Simulation summary

Au2CdSnS4 (space group I-42m, No. 121) | HSE06 | theoretical band gap 0.31 eV